Calculated properties

ZrRh2 (Pnma, orthorhombic), (100) face, film thickness 11.1 Å; vdW-DF-cx; electron work function 4.05 eV